Task: estimate the strained cells' levels (r2SCAN, without spin-orbit coupling) result for tetragonal Cd3Mg2TeS4 (I-4m2).
Answer: DP constant for holes 3.4 eV

Q: What does r²SCAN give for orthorhombic Al3Sc2 (151) (Fdd2)?
A: The surface energy per unit area is 1.37 J/m².

Q: What does r²SCAN give for triclinic AuCdO2 (P-1)?
A: The a-axis lattice thermal conductivity at 300 K (r2SCAN, phonon BTE) is 7.79 W/mK, the phonon thermal conductivity along b at 300 K from r²SCAN Boltzmann transport calculations is 9.31 W/mK, the κL along c at 300 K (r2SCAN-BTE) is 7.33 W/mK, the mean free path above which phonons carry half of the heat at 300 K (Boltzmann transport, r²SCAN) is 44.8 nm, the average LTC at 300 K excluding isotope scattering, from r2SCAN Boltzmann transport calculations is 8.28 W/mK and the 4-phonon to total scattering rate ratio for heat-carrying modes (phonon BTE, r2SCAN, 300 K) is 9.8 %.

Q: What does HSE06 with spin-orbit coupling where it matters, averaged at 300 K give for orthorhombic Ag3PSe4 (Pmn2_1)?
A: The direction-averaged hole mass from HSE06 is 1.09 m0.

Q: What does r²SCAN give for NdScO3 (P63cm) (remark: 4f moments left out)?
A: The net magnetization is 0.00 μB/atom.

Q: What does r²SCAN give for rhombohedral Be3ZnTe4 (R3m)?
A: The cell volume per atom is 24.1 A^3/atom.

Task: estimate the HSE result for tetragonal SnIn2MgAs4 (I-42m).
Answer: min[E_CB2(k) − E_CB1(k)] for k near the CBM (HSE06, up to 5 eV) 1.15 eV

Task: estimate the GGA-PBEsol result for monoclinic GaInTe3 (Cc).
Answer: cell volume per atom 32.8 A^3/atom

Task: estimate the r²SCAN result for hexagonal Ti4ZnN3 (10-10) (P6_3/mmc).
Answer: workfunction 3.16 eV

Q: What does HSE give for monoclinic LaCO (C2/m)?
A: The calculated band gap Eg is 4.33 eV.

Task: estimate the r²SCAN result for cubic Ca4LiB3N6 (Im-3m).
Answer: bulk modulus 92 GPa

Q: What does Boltzmann equation in r2SCAN, with Sn's mass set to 28.1 give for orthorhombic SnZnAsP (I2_12_12_1) (temperature: 300, mass of: Sn, mass: 28.1)?
A: The orientation-averaged phonon thermal conductivity at 300 K from the Boltzmann transport equation using r²SCAN and a modified mass for one element is 15.76 W/mK, the phonon thermal conductivity κph in the highest-κ direction at 300 K, from the Boltzmann equation with r2SCAN and a modified mass for one element is 16.47 W/mK, the κ_lat along the lowest-conductivity axis (T = 300 K, BTE, r²SCAN, mass of one atomic species changed) is 14.79 W/mK, the ratio of κph along the most conductive direction to that along the least conductive at 300 K with one element assigned a different mass (Boltzmann transport, r²SCAN meta-GGA) is 1.11, the κ_lat (avg., isotopically pure, 300 K, r2SCAN-BTE, mass of one element modified) is 16.28 W/mK and the average frequency-normalised phonon broadening at 300 K from Boltzmann transport in r2SCAN with a modified mass for one element is 0.85 %.

Q: What does r²SCAN give for orthorhombic GaOF (Pmn2_1)?
A: The E_form is -2.41 eV/atom.

Q: What does r2SCAN, with independent particles give for rock-salt ScBi (Fm-3m) (gap: HSE06)?
A: The thickness for OD 3 at 193 nm is 57 nm, the refractive index n of the film at 193 nm is 1.31 and the extinction coefficient k of the film at 193 nm is 1.95.

Task: estimate the Meep, on r2SCAN result for orthorhombic ZnAg3Sr4 (Pmm2).
Answer: contrast for dense lines and spaces on the mask 96.1 % and mask's best-focus shift between two pitches 12.8 nm

Q: What does GGA-PBEsol give for monoclinic Sc2Ho3S7 (Cm) (remark: 4f moments left out)?
A: The net magnetization is 0.00 μB/atom.

Task: estimate the PBEsol, with the gap widened to HSE06's result for rhombohedral AlIn3O6 (R-3).
Answer: optical dielectric constant ε∞ with the gap opened to match HSE06 3.9 and ε_static (Eg widened to the HSE06 value) 10.9

Q: What does derived from AMSET without the carriers' screening of phonons (r2SCAN's bands fitted to HSE06's, with spin-orbit coupling), and from the phonons' Boltzmann equation (r2SCAN+rVV10) give for orthorhombic CuSe3Br (Pmna)?
A: The peak p-type ZT at 900 K with the lattice thermal conductivity scaled from 300 K is 0.83.

Task: estimate the HSE result for cubic CrKCs2Cl6 (Fm-3m).
Answer: cell volume per atom 31.1 A^3/atom

Task: estimate the r²SCAN result for orthorhombic Ga2Au3Rb (101) (Pnma).
Answer: surface energy per unit area 0.58 J/m²

Task: estimate the phonons at Γ and the response to a field (r2SCAN) result for orthorhombic RbGe3As3 (Pnma).
Answer: static permittivity entered in the AMSET transport calculation 11.4 and effective polar optical phonon energy 13 meV

Q: What does r²SCAN give for monoclinic TiHf5C5 (010) (C2/m)?
A: The workfunction is 3.64 eV.

Q: What does r2SCAN+U give for murdochite-type MnNi6O8 (Fm-3m) (remark: the magnetic order is undecided)?
A: The maximum on-site magnetic moment is 2.67 μ_B, the volume magnetization μ0M is 0.24 T and the energy of the lowest non-ferromagnetic order relative to the ferromagnetic state is -93 meV per magnetic atom.

Task: estimate the GGA-PBEsol result for tetragonal IrZrLa (P4/nmm).
Answer: shear elastic modulus 17 GPa and Young's modulus 50 GPa

Task: estimate the G0W0 with spin-orbit coupling result for monoclinic NbKAs2O8 (P2_1/c).
Answer: calculated band gap Eg 6.49 eV

Q: What does the Boltzmann equation for a metal (r2SCAN, scaled by Ziman's formula, with PBEsol's spin-orbit correction) give for cubic SnPtMgLi (F-43m)?
A: The phonon contribution to the resistivity at 77 K from Ziman's formula with the r2SCAN functional and any spin-orbit coupling (SOC) correction is 1.84 μΩ·cm.

Q: What does HSE give for monoclinic Ga3ScN4 (Cm)?
A: The cell volume per atom is 12.1 A^3/atom.

Task: estimate the HSE result for tetragonal In2CdGeN4 (I-42m).
Answer: calculated minimum direct band gap 1.18 eV

Q: What does r2SCAN+rVV10, from the optical spectrum give for cubic In4YLi3 (Im-3m)?
A: The free-carrier plasma frequency ωp is 4.01 eV.

Q: What does r2SCAN+rVV10, from the optical spectrum give for tetragonal GaIn2Na (P4/mmm)?
A: The free-carrier plasma frequency ωp is 8.93 eV.

Q: What does r2SCAN with the gap of HSE06, with independent particles give for tetragonal TaGaSr2O6 (I4/m)?
A: The maximum refractive index over all polarization directions at a wavelength of 633 nm is 2.03.

Task: estimate the r2SCANh result for NdBiO2Cl2 (P4mm) (remark: 4f moments left out).
Answer: net magnetization 0.00 μB/atom